Simulation summary

crystal	symmetry	system	functional	remark	work function φ [eV]	experimental value
SnSTe	Pm	sheet, 1 layer	LDA	doubtful	5.73	-
TaS (112̄0) surface	P6̄m2	6.5 Å thick	PBE	-	3.96	-
ZrTiSi₂ (100) surface	Pmn2₁	5.6 Å thick	PBE	-	3.87	-
RuRhAl₂ (110) surface	P4/mmm	10.5 Å thick	PBEsol	-	4.82	-
KAg₃Se₂ (100) surface	C2/m	22.6 Å thick	PBE	-	4.11	-
Mg₂Zn (101̄0) surface	P6̄2m	4.6 Å thick	WC	-	3.13	-
Y2Pd2Pb	P4/mbm	(100) surface, 7.7 Å film	rev-vdW-DF2	-	3.51	-
SnGe (0001) surface	R3̄m	d_slab = 21.2 Å, hydrogen termination	PBEsol	-	4.44	-
NiFe (100) surface	Pmmn	6.3 Å thick	PBEsol	-	4.31	-
Lu₂In₃N₅ (001) surface	Immm	8.3 Å thick	optB88-vdW	-	4.77	-
FePS₃	-	neutral iron vacancy in a sheet, 30-atom host supercell	LDA	-	5.10	-
Ce₂O₃ (0001) surface	P3̄m1	5.9 Å thick	r2SCAN	doubtful	2.41	Ce2O3 (phase not stated): work function 3.21 eV (1700 K, effective work function, thermionic emission)